First-principles data

formula, symmetry, system, functional, remark, result
clean InAs(110) slab, -, "etch step (*As)(*AsCl)(*Cl)2InCl → the surface without it + InCl3(g) (InCl3 leaving; once the site has reacted with 3 Cl2), cell area 1.57 nm²", r2SCAN+rVV10, the saddle covers only part of the step, zero-point correction to the activation barrier -0.02 eV
"the aqueous cleavage of the Si-H bond of Si(OH)-H on an edge of a ten-atom cage cut from silicon and capped with H, as on a (100) face (a cluster model of silicon) by NH2O⁻", -, "3 further explicit waters, etchant at 1 mol/L, associative path", ωB97M-V/C-PCM//B3LYP-D4, this method missed its lab check, "Gibbs energy of the reactant complex relative to the separated reactants (25 °C) -28.2 kJ/mol; Gibbs energy of the first transition state relative to the separated reactants (Si-O forms and H transfer, 25 °C) 16.1 kJ/mol; Gibbs energy of the intermediate relative to the separated reactants (adduct, 25 °C) -18.0 kJ/mol; Gibbs energy of the second transition state relative to the separated reactants (Si-H breaks and 2 H transfers, 25 °C) 25.7 kJ/mol; Gibbs energy of the product complex relative to the separated reactants (25 °C) -100.1 kJ/mol"
rutile germanium(IV) oxide, "P42/mnm, tetragonal", "Tc atom occupying a Ge lattice site, charge +2, spin 1/2, about D2h symmetry, nucleus: O with 3 Ge at 1.87 to 1.92 Å, 4.4 Å from the atom with the most spin, mean of 8 alike", r2SCAN on HSE06 geometries, -, quadrupole coupling eQVzz/h of ¹⁷O 7.71 MHz; net spin on the atom (in its Voronoi cell) 0.002 electrons
germanium-I, -, "substitutional In dopant adjacent to a Li interstitial defect, at the measured lattice, charge 0, C3v symmetry, local vibrational mode: the highest of 2, mainly a stretch of In-Li", DFT-PBEsol, -, "harmonic wavenumber (64-site cell, one k-point) 379 cm-1"
"zinc and titanium co-doped AlN, hexagonal BN-like polymorph with planarity enforced, 8.33% and 8.33% of cation sites respectively", -, "Al40Zn4Ti4N48 SQS supercell, one configuration, coherent with wurtzite (0001) at -1% biaxial strain", DFT-PBEsol, not checked against measurements, lattice constant a 3.113 Å; lattice constant c 4.515 Å
"Si(100)-(2×1), with one Cl on each dimer atom", -, "etch step (*Si)2(*SiCl)Si• + Cl2(g) → (*Si)2(*SiCl)SiCl + Cl(g) (the dangling bond taking Cl from Cl2), 1.18 nm² cell", r2SCAN+rVV10, -, length of the new Si-Cl bond in the product 2.06 Å
cubic Sc2O3, Ia-3, "Ge on Sc's site next to a vacancy of Sc, in the lowest form on its migration path", DFT-HSE06, a rival form or path lies close; not checked against measurements, "relaxation volume (charge -2, Fermi level at the valence band top) 1.8 Å³; relaxation volume (charge -2, Fermi level at the conduction band bottom) -0.8 Å³"
amorphous hydrogenated silicon carbide (a-SiC:H) containing 42 at.% hydrogen (Si40C44H60 model), -, "reaction Si-CH3 + CH3OH → Si-OCH3 + CH4 of one molecule with one Si-CH3 bond, at one 1.87 Å bond picked for a low transition state, with the attacked Si bonded to 1 H and 3 C, and the leaving C to 3 H and 1 Si at angles of 107°, 112° and 114° to the bond, in the product", r2SCAN+rVV10, the glass is a bond-switching model, distance from the attacked Si to the molecule's O 1.65 Å
InGaZnO4 in the amorphous state, -, "reaction Ga-O + H2O → Ga-OH + H-O of one molecule with one Ga-O bond, attack on Ga with 5 O ligands, at one bond of length 1.91 Å selected for a low TS, leaving O attached to 2 Ga and 1 In at 104° and 105° relative to the bond", rev-vdW-DF2 on r2SCAN+rVV10 geometries, "barely checked against measurements; a learned potential made the glass; other bonds change too; probably about 0.2 eV too low, to judge by coupled cluster on molecules; the search is unsure in glasses with a metal; includes the molecule's move from another atom, where it may react more easily; a higher saddle may lie on the way", activation barrier (from the molecule's lowest state beside the bond) 0.98 eV
non-crystalline Ga-Zn oxide of metal composition Ga:Zn = 1:2, -, "Ga atom (bonded to 5 O; 3.54 Å from the defect) at an O vacancy (charge +2; the missing O was bonded to 1 Ga and 2 Zn; nearest metals Zn at 1.8 Å, Ga at 1.9 Å, Zn at 2.2 Å, Ga at 3.1 Å and Zn at 3.4 Å)", DFT-r2SCAN, "not checked against measurements; a learned potential made the glass; includes a lasting rearrangement of the glass; without the cell's charged background, about 0.2 eV higher per unit of positive charge; with the core hole its sign may differ", initial-state Ga 1s binding-energy shift (relative to its element's mean in the defect-free film) 0.07 eV; initial-state Ga 1s binding-energy shift (relative to the same atom without the defect) 0.09 eV
"Si nitride Si-N bond cleavage by HF2⁻ (SiF3-N(SiH3)2 cluster, aqueous phase)", -, "2 additional explicit water molecules, 1 M etchant, associative mechanism", DLPNO-CCSD(T)/CBS//B3LYP-D4 plus ωB97M-V/SMD solvation, this method missed its lab check; the change with temperature is unreliable; ωB97M-V's Si-N barriers are far below those from measured etch rates, "log10 of the Eyring rate per bond in s⁻¹ (80 °C, 1 mol/L of etchant) 5.0"
heavily manganese-doped β-Ga2O3 (C2/m) with dopants occupying 8.33% of the gallium sites (3.2×10²¹ atoms/cm³), -, "periodically repeated neutral dopants, site with 6 O neighbors and point symmetry m, r2SCAN lattice constants of the pristine host, no SOC", HSE06 on r2SCAN geometries, not checked against measurements, calculated band gap of the undoped host 4.151 eV
wurtzite GaN, P63mc, "Fe on Ga's site next to S on N's site, charge 0, Cs symmetry", RPBE at r2SCAN's lattice, -, mean distance from S to 3 Ga neighbours (for the defect's S) 2.238 Å
S substituting for Si at the tetragonal MoSi2(110)/N-terminated WC-type TaN(0001) coincidence interface, -, "one solute atom per 0.71 nm², with TaN strained 2.8% and 2.5% to fit a 4:9 surface-cell match at 0.1° rotation", RPBE, "not checked against measurements; an idealized interface, with no sites tried inside the TaN", segregation energy from a substitutional site in bulk MoSi2 (negative if bound) (most stable site) -1.34 eV
tungsten silicide, "I4/mmm, tetragonal", "F interstitial defect, other low-energy F position, 1 Si + 2 W coordination, distance to nearest ideal Si site 1.04 Å", DFT-r2SCAN, -, Bader charge of F -0.97 e; Bader volume of F 7.8 Å³
"the aqueous conversion of [La(C2H4NO2)(OH)(H2O)7]⁺ (tricapped trigonal prismatic, singlet, ligand bound by 1 carboxyl O) to [La(C2H4NO2)(OH)(H2O)6]⁺ (dodecahedral, singlet, ligand bound by 1 carboxyl O)", -, "balanced by liquid water; ligand, in any protonation state: glycinate", r2SCAN-D4/SMD//B3LYP-D4 with no outer waters, not checked against measurements, standard Gibbs energy change at 25 °C 1.8 kJ/mol
amorphous indium gallium zinc oxide with an atomic ratio of In:Ga:Zn = 1:3:6, -, "O atom (bonded to 1 In and 2 Zn; to 1 Ga and 2 Zn without the defect; 2.16 Å from the defect) at an O vacancy holding one H (charge -1; as H on metal; the missing O was bonded to 1 Ga and 3 Zn; nearest metals Ga at 1.8 Å, Zn at 2.0 Å, Zn at 2.0 Å, Zn at 2.6 Å and In at 3.3 Å)", LAK on r2SCAN geometries, "such values missed their lab check; a learned potential made the glass; it may ionize in a larger cell; metals trap two of the electrons, and in HSE06 such forms are almost never as stable as charge +1", quadrupole coupling C_Q of ¹⁷O 3.64 MHz
columbium, "Im-3m, cubic", "Nb-site Os impurity at the edge dislocation (b = 1/2⟨111⟩), 1/2⟨111⟩(110) slip system, dislocation line along ⟨112⟩, one defect every 8.0 Å along the dislocation", RPBE on PBEsol geometries, "the same calculation in r2SCAN missed its lab check in other metals; only the best place tried, as it's hardly bound or is repelled", binding energy to the dislocation (positive if they attract) 0.00 eV
H absorbed interstitially below the TiN(100) surface, -, "most stable subsurface site at depths of 2.15 to 4.3 Å, 1.4 H per nm²", rev-vdW-DF2, -, largest displacement of a host atom 0.13 Å; strain energy of the host lattice 0.34 eV
(CH3)3CNH2 adsorbed on Ru(0001) precovered with 1.3 dmpd per nm², -, "1.59 nm² cell, dmpd: 2,4-dimethylpentadienyl", RPBE//rev-vdW-DF2, the same calculation in rev-vdW-DF2 missed its lab check on clean surfaces, adsorption energy (negative if bound) -0.05 eV
clean Mo(110), -, "band of the O-H stretch of OH bonded to three Mo (one mode per cell) at the reacting site before the step OH* → O* + H* (earlier: OH is adsorbed alone), simulation cell of 1.1 nm²", rev-vdW-DF2, such values missed their lab check in r2SCAN+rVV10, harmonic wavenumber 3606 cm-1
wurtzite AlN, P63mc, "Mo on Al's site, net spin 0 μB at charge +3 and 1 μB at charge +2", HISS + one-dimensional multiphonon theory with HSE06 coupling, "other routes probably dominate; the repulsion is overstated; such values missed their lab check badly, and real capture can be far faster", direct multiphonon capture cross-section at 300 K (hole capture at charge +2) 6.9e-24 cm²
"hydroxylated bixbyite In2O3(111), with 3.4 bridging OH per nm²", -, "C atom (in C4H13N2Si; bonded to 3 H and N; one of 4 alike) of the adsorbed product of the step O-H* + SiH(NMe2)3 → O-SiH(NMe2)2* + HNMe2, coverage 0.56 per nm²", r2SCAN ΔSCF on r2SCAN+rVV10 geometries, "its lab check passed, but had no case like this; the product may have lower forms", "core-level C 1s binding energy (from the vacuum level of the adsorbate-free surface, calibrated to one measured line) 290.14 eV"
Cu2Al3, "P-3m1, trigonal", "unsupported 0.2-nm-thick nanosheet with (11-20) faces, made, 1-atomic-layer slab", RPBE on rescaled r2SCAN geometries, -, density of states at the Fermi level 0.601 states/(eV atom)
amorphous Ga2O3, -, "Ga atom (neighbours O at 1.82, 1.85, 1.86 and 1.87 Å; nearest metal Ga at 3.05 Å; 5.21 Å from the defect) at an O vacancy holding one H (charge 0; as H on metal; the missing O was bonded to 4 Ga; nearest metals Ga at 1.7 Å, Ga at 2.2 Å, Ga at 2.2 Å, Ga at 2.3 Å and Ga at 3.4 Å)", DFT-r2SCAN, not checked against measurements; a learned potential made the glass; this method's Ga and In couplings were 30 to 70% too small in two measured radicals; the isotropic part lacks core polarization; this form is never the stable one in HSE06, isotropic ⁶⁹Ga hyperfine coupling 100 MHz; principal ⁶⁹Ga hyperfine value (smallest in size) 98.0 MHz; principal ⁶⁹Ga hyperfine value (middle in size) 98.0 MHz; principal ⁶⁹Ga hyperfine value (largest in size) 103 MHz
reaction Al(CH3CH(CH2)CH3)3* → Al(CH3CH(CH2)CH3)2* + CH3CH(CH2)CH3* on Al-terminated θ-CuAl2(001) precovered with 1.1 iPr-amd per nm², -, "1.83 nm² cell, iPr-amd: N,N'-diisopropylacetamidinate", harmonic transition-state theory on RPBE//rev-vdW-DF2, "an adsorbed state may be short-lived; the layer rearranges into a higher form than its reference, and a lower one may exist; the barrier may be far too high, as the top wasn't joined to the reactant; no saddle, as the path falls straight to the products; may be too fast, as any rise to the separated fragments isn't counted; the reactant is unbound in this method, so this means little", log10 of the forward rate constant in s⁻¹ (200 °C) -4.0; log10 of the forward rate constant in s⁻¹ (300 °C) -1.4; log10 of the forward rate constant in s⁻¹ (400 °C) 0.4
outward F diffusion at the Si-terminated h-MoSi2(10-11) surface, -, "most weakly bound atom of a 9.8 atoms/nm² F adlayer (7 per cell), the rest remaining adsorbed, from its most stable site at a depth of 2.15–4.3 Å to its most stable subsurface site within 2.15 Å of the surface", BEEF-vdW + harmonic transition-state theory on rescaled rev-vdW-DF2 geometries and vibrations, "not checked against measurements; metastable, as a structure with a displaced host atom lies lower", log10 of the rate constant in s⁻¹ (200 °C) 6.7; log10 of the rate constant in s⁻¹ (300 °C) 7.8; log10 of the rate constant in s⁻¹ (400 °C) 8.5
an O vacancy near the interface of amorphous HfO2 on amorphous Al2O3, -, "1.9 Å into the amorphous HfO2 from interface 1, at a site bonded to 3 Hf", DFT-HSE06, one site in one model; a metastable level; this method missed its lab check, vertical level above valence band of amorphous HfO2 (charge -1 to -2) 5.39 eV; relaxation energy after the vertical transition (charge -1 to -2) 0.94 eV; vertical level above valence band of amorphous HfO2 (charge -2 to -1) 3.55 eV; relaxation energy after the vertical transition (charge -2 to -1) 0.90 eV; mass-weighted displacement ΔQ between the charge states (-1/-2) 5.3 amu^½ Å
a single Ga adatom on monolayer MoTe2, -, -, HSE06//r2SCAN+rVV10, the same calculation in r2SCAN+rVV10 missed its lab check on barriers, hopping diffusion barrier in the easiest direction 0.385 eV
Ti2CN, "I41/amd, tetragonal", "Zn atom occupying a C lattice site, chemically ordered alloy", PBEsol on r2SCAN geometries, not checked against measurements, solution energy (against bulk Zn and diamond) 4.51 eV
Mg/Zr co-substituted wurtzite Al0.75Sc0.25N with cation-site fractions of 4.17% Mg and 4.17% Zr, -, "zero pressure, single Al32Sc12Zr2Mg2N48 SQS realization, lowest switching path found with all atoms free to move independently, 48 f.u.", DFT-PBEsol, not checked against measurements, switching barrier 61.7 meV per formula unit
RhCl3 on the Al/Rh-terminated (110) surface of RhAl at an initial Cl coverage of 5.9 atoms nm⁻², -, A = 1.01 nm², rev-vdW-DF2, this method missed its lab check on clean surfaces; an adsorbed state may be short-lived; it may split as it lands, change in adsorption energy from the clean surface (positive if weaker) 1.45 eV